Simulation summary

PBEsol gives the band of the rock of CH3 bonded to N (the 3rd highest in wavenumber of 3 such; 2 modes per cell) at the reacting site before the step O-H* + (O)2Hf(C5H5)(NMe2)* → (O)3Hf(C5H5)* + HNMe2 (earlier: HfCp(NMe2)3 binds at O-H and loses NMe2 as HNMe2, then the grafted group loses NMe2 as HNMe2 to another O-H) on amorphous SiO2 with 4.1 OH per nm² (1.5 nm² cell) (remark: such values missed their lab check in r2SCAN+rVV10; one small patch, and a learned potential made the glass) an intensity-weighted ⟨ν̃_harm⟩ of 1036 cm⁻¹.

r2SCAN+rVV10 predicts that a loss peak (mostly the O-H stretch of hydrogen-bonded OH bonded to two Zn) in the infrared difference spectrum (after less before, reacting groups only, field normal to the surface, 20 cm-1 line width) of the step O-H* + O-AlMe2* → (O)2AlMe* + CH4 (earlier: AlMe3 monomer binds at O-H and loses Me as CH4) on amorphous InGaZnO4 surface with 6.9 OH groups per nm² (lateral cell size 1.2 nm²) (remark: such values missed their lab check in r2SCAN+rVV10; one small patch, and a learned potential made the glass; noisy force constants; the product may have lower forms) has a harmonic vibrational wavenumber ν̃ of 3581 cm⁻¹.

PBEsol predicts that the band of the C-H stretch of CH bonded to two C and Ru (the higher in wavenumber of 2 such; 2 modes per cell) at the reacting site after the step Ru(chd)(CO)3 → Ru(chd)(CO)2* + CO (chd = 1,3-cyclohexadiene) on β-Si3N4(0001) with 6.0 NH2 and 6.0 NH per nm² (1.5 nm² cell) (remark: such values missed their lab check in r2SCAN+rVV10; the product may have lower forms) has an intensity-weighted ⟨ν̃_harm⟩ of 3100 cm⁻¹.

PBEsol gives the band of the antisymmetric Ru-C stretch of CH bonded to two C and Ru (mixed with the skeletal bend at CH bonded to two C and Ru; 2 modes per cell) at the reacting site after the step RuCp2 → Ru(C5H5)* + C5H5* on clean Ir(111) surface (lateral cell size 1.0 nm²) (remark: such values missed their lab check in r2SCAN+rVV10; the product may have lower forms) an intensity-weighted ⟨ν̃_harm⟩ of 336 cm⁻¹.

r2SCAN predicts that a pair made of Si at the Ga position and Zn at the Ga position in wurtzite gallium mononitride (charge 0, C1 symmetry, local vibrational mode: the 8th highest of 8, in a phonon gap) (remark: its lab check passed, but had no case like this) has an ω_harm of 380 cm⁻¹ and a harmonic frequency with the defect's ²⁸Si replaced by ³⁰Si of 375 cm⁻¹.

PBEsol predicts that the band of the umbrella of CH3 bonded to three Ru (one mode per cell) at the reacting site after the step OMe* → O* + CH3* (earlier: OMe is adsorbed alone) on clean Ru(0001) surface (lateral cell size 1.0 nm²) (remark: such values missed their lab check in r2SCAN+rVV10; the product may have lower forms) has a harmonic vibrational wavenumber ν̃ of 1145 cm⁻¹.

PBEsol at r2SCAN's lattice predicts that a pair made of P at the C position and Si on the C site in 4H-carborundum (4H polytype, charge +1, Cs symmetry, local vibrational mode: the 2nd highest of 3, in a phonon gap) (remark: its lab check passed, but had no case like this) has an ω_harm of 658 cm⁻¹.

HSE06 at r2SCAN's lattice predicts that Ga on In's site next to Si on In's site in bixbyite In2O3 in Ia-3 (charge +1, C1 symmetry, local vibrational mode: the 2nd highest of 4 found about its light atoms, mainly a stretch of O-Si) (remark: its lab check passed, but had no case like this) has an ω_harm of 770 cm⁻¹.

rev-vdW-DF2 gives the band of the rock of CH3 bonded to In (the lower in wavenumber of 2 such; 2 modes per cell) at the reacting site after the step O-H* + InMe3 → O-InMe2* + CH4 on hydroxyl-terminated monoclinic HfO2(-111) with 2.3 terminal and 2.3 bridged OH per nm² (lateral cell size 1.3 nm²) (remark: such values missed their lab check in r2SCAN+rVV10; the product may have lower forms) an intensity-weighted ⟨ν̃_harm⟩ of 662 cm⁻¹.

rev-vdW-DF2 predicts that the band of the Ge-H stretch of GeH bonded to three Ge (one mode per cell) at the reacting site after the step AsH3(g) → AsH2* + H* (at the two atoms of one dimer (bare Ge and bare Ge)) on clean Si(001)-2×1, with its top two layers of Ge (lateral cell size 2.4 nm²) (remark: the product may have lower forms) has a harmonic vibrational wavenumber ν̃ of 1971 cm⁻¹.

r2SCAN+rVV10 gives a loss peak (mostly the O-H stretch of hydrogen-bonded OH bonded to two Zr) in the infrared difference spectrum (after less before, reacting groups only, field normal to the surface, 20 cm-1 line width) of the step O-H* + HfCl4 → O-HfCl3* + HCl on hydroxylated (001) surface of monoclinic ZrO2 with 7.5 bridging OH groups per nm² (lateral cell size 1.1 nm²) (remark: such values missed their lab check in r2SCAN+rVV10; the product may have lower forms) a harmonic vibrational wavenumber ν̃ of 3542 cm⁻¹.

RPBE gives a pair made of a substitutional C impurity and a substitutional Sn impurity in diamond-cubic germanium in Fd-3m (at the measured lattice, charge 0, C3v symmetry, local vibrational mode: the 2nd highest of 2) a vibrational wavenumber in the harmonic approximation using a cell with 64 sites and a single k point of 491 cm⁻¹.

r2SCAN gives a pair made of P at the Se position and a Se vacancy in 2H-tungsten(IV) selenide (2H polytype, at the measured lattice, charge -1, C1 symmetry, local vibrational mode: the 2nd highest of 3) an ω_harm of 352 cm⁻¹.

r2SCAN+rVV10 gives the band of the antisymmetric Hf-O stretch of OH bonded to Hf (mixed with the bend of OH bonded to Hf; the higher in wavenumber of 2 such; one mode per cell) at the reacting site before the step O-H* + O-Hf(OH)3* → (O)2Hf(OH)2* + H2O (earlier: HfCl4 binds at O-H and loses Cl as HCl, then H2O replaces the grafted group's Cl with OH, releasing HCl (three times)) on hydroxylated α-Al2O3(0001), with 15.3 bridging OH per nm² (1.4 nm² cell) (remark: such values missed their lab check in r2SCAN+rVV10) a harmonic vibrational wavenumber ν̃ of 580 cm⁻¹.

r2SCAN gives O at the F position in cubic calcium difluoride in Fm-3m (charge -1, Td symmetry, local vibrational mode: the only one, 3-fold degenerate) an ω_harm of 481 cm⁻¹, a harmonic frequency from the reduced set of displacements used to compare functionals of 483 cm⁻¹ and a harmonic vibrational frequency with ¹⁸O substituted for ¹⁶O at the defect O atom of 464 cm⁻¹.

r2SCAN+rVV10 gives the band of the Sn-Cl stretch of Cl bonded to Sn (one mode per cell) at the reacting site after the step HfCl4 → HfCl3* + Cl* on clean SnO2(110) (rutile) (lateral cell size 1.3 nm²) (remark: such values missed their lab check in r2SCAN+rVV10; the product may have lower forms; less sure, as it couples to atoms that were held) a harmonic vibrational wavenumber ν̃ of 353 cm⁻¹.

r2SCAN gives a pair made of Ca at the Y position and the H interstitial in C-type yttrium(III) oxide (charge 0, C1 symmetry, local vibrational mode: the 3rd highest of 3, a bend or wag of H across its bond to O) an ω_harm of 755 cm⁻¹ and a harmonic vibrational frequency with ¹⁸O substituted for ¹⁶O at an O site 0.98 Å from the defect H atom of 753 cm⁻¹.

PBEsol gives the band of the bend of OH bonded to Si (mixed with the Si-O stretch of OH bonded to Si; motion of the slab's own bonds; one mode per cell) at the reacting site after the step O-H* + Hf(NMe2)4 → O-Hf(NMe2)3* + HNMe2 on Si0.5Ge0.5(100), with OH on each dimer's Si and H on its Ge, on alternate sides of the row (1.2 nm² cell) (remark: one random arrangement of the alloy; the product may have lower forms) a harmonic vibrational wavenumber ν̃ of 865 cm⁻¹.

r2SCAN+rVV10 gives the band of the antisymmetric C-H stretch of CH3 bonded to Si (2 modes per cell) at the reacting site before the step Cl* + SiMe3* → SiMe3Cl (earlier: SiMe3Cl dissociates at its bond to Cl) on bare Mo(110) (1.1 nm² cell) (remark: such values missed their lab check in r2SCAN+rVV10) an intensity-weighted ⟨ν̃_harm⟩ of 3084 cm⁻¹, a band position with Morse anharmonic correction of 2955 cm⁻¹ and a vibrational wavenumber in the harmonic approximation with hydrogen exchanged for deuterium of 2280 cm⁻¹.

r2SCAN predicts that a pair made of O at the As position and Si at the Ga position in cubic gallium monoarsenide (charge 0, Cs symmetry, local vibrational mode: the highest of 4, shared by the defect's O and Si) has an ω_harm of 884 cm⁻¹, a vibrational wavenumber in the harmonic approximation using a cell with 64 sites and a single k point of 884 cm⁻¹, a harmonic frequency with the defect's ²⁸Si replaced by ³⁰Si of 874 cm⁻¹ and a harmonic vibrational frequency with ¹⁸O substituted for ¹⁶O at the defect O atom of 851 cm⁻¹.